First-principles data

When tetrakis(dimethylamido)hafnium adsorbed on a full inhibitor layer of aniline (bound by aniline → C6H6N* + H*; 1.7 per nm²) on bare amorphous HfO2 (1.19 nm² cell) is calculated with ωB97M-V//r²SCAN+rVV10 (remark: not checked against measurements; one patch of a glass that a learned potential made), the adsorption energy of the intact molecule, negative when bound is -1.96 eV.

When the reaction Ru(acac)2(CO)2 → Ru(acac)2(CO)* + CO* (Ru(acac)2(CO)2 = bis(acetylacetonato)dicarbonylruthenium) on bare Co(0001) (1.47 nm² cell) is calculated with r²SCAN+rVV10 (remark: this method missed its lab check on barriers), the ΔE‡ relative to the separated reactants is -1.21 eV.

We ran ωB97M-V//r²SCAN+rVV10 on the reaction Si3H8 → SiH(SiH3)2* + H* on 2×1 reconstruction of the Si₀.₅Ge₀.₅ (100) surface terminated with one chlorine per dimerized atom (1.22 nm² of surface per supercell) (remark: r2SCAN+rVV10 missed its lab check on barriers; one random arrangement of the alloy) and found that its activation barrier relative to the adsorbed state is 1.87 eV and its ΔE‡ relative to the separated reactants is 1.48 eV.

When the reaction Si-H* + Hf(NEtMe)4 → Si-Hf(NEtMe)3* + HNEtMe (Hf(NEtMe)4 = tetrakis(ethylmethylamido)hafnium) on OH/H-terminated Si(100)-(2×1) (one of each per dimer, all OH on the same side of the dimer row) (1.18 nm² of surface per supercell) is calculated with HSE06-D3(BJ)//r²SCAN+rVV10 (remark: r2SCAN+rVV10 missed its lab check on barriers; crowded by its periodic images), the activation barrier relative to the adsorbed state is 0.95 eV and the ΔE‡ relative to the separated reactants is -0.34 eV.

We ran transition-state theory on HSE06-D3(BJ)//r²SCAN+rVV10 on the reaction MoCl5 → MoCl4* + Cl* at a full inhibitor layer of acetylacetone (enol) (bound by Hacac + OH* → C5H7O2* + H2O; 3.0 per nm²) on hydroxylated monoclinic ZrO₂ (1̄11) surface with a bridging OH density of 4.5 nm⁻² (1.33 nm² slab cell, gas phase at 10 Pa) (remark: not checked against measurements; from a constrained structure, not a true saddle; the adsorbed precursor is ionized, so this holds only at about one per cell; the inhibitors move aside, over an unknown barrier; the top may be a constrained point on the way into the layer; with estimated vibrations) and found that its log10(k/s⁻¹) from the adsorbed state at 400 °C is 0.0.

When tetrakis(dimethylamido)hafnium adsorbed on a full inhibitor layer of butylphosphonic acid (bound by BuPO3H2 + OH* → PC4H10O3* + H2O; 1.4 per nm²) on amorphous WO3 with 4.1 OH per nm² (a model of tungsten's native oxide) (1.46 nm² cell, gas at 10 Pa) is calculated with transition-state theory on HSE06-D3(BJ)//r²SCAN+rVV10 (remark: not checked against measurements; one patch of a glass that a learned potential made; with estimated vibrations), the common logarithm of the fraction of sites occupied by the intact molecule at equilibrium at 250 °C, disregarding reactions is -10.4.

We ran transition-state theory on HSE06-D3(BJ)//r²SCAN+rVV10 on the reaction O-H* + Ni(dmap)2 → O-Ni(dmap)* + Hdmap (Ni(dmap)2 = bis(1-dimethylamino-2-propoxo)nickel) on amorphous SiO₂ with 4.1 OH per 100 Å² of surface (1.45 nm² slab cell, gas phase at 10 Pa) (remark: r2SCAN+rVV10 missed its lab check on sticking probabilities; a spin crossing wasn't calculated; a structure isn't fully relaxed; an unconfirmed saddle; its electronic state is in doubt; one patch of a glass that a learned potential made; the path was followed in a higher electronic state; the slab has a lower form; with estimated vibrations) and found that its Arrhenius parameter Ea for the rate constant from the adsorbed state at 250 °C is 0.29 eV, its log10(k/s⁻¹) from the adsorbed state at 250 °C is 7.0, its log10 kr (reverse reaction, kr in s⁻¹) at 250 °C is 6.2 and its base-10 logarithm of the reactive sticking coefficient, 250 °C is 0.0.

We ran transition-state theory on HSE06-D3(BJ)//r²SCAN+rVV10 on the reaction Ru(C5H5)Et(CO)* + H2 → Ru(C5H5)Et(CO)(H2) (which leaves the surface, with the co-reactant's H-H bond parted) on AlN(0001), with NH2 on three in four of the top Al atoms and NH3 on the rest, carrying the product of RuCpEt(CO)2 → Ru(C5H5)Et(CO)* + CO (1.00 nm² slab cell, gas phase at 10 Pa) (remark: not checked against measurements; the polar slab has an unscreened field; the precursor's own reaction is doubtful) and found that its log10(k/s⁻¹) from the adsorbed state at 250 °C is 6.1.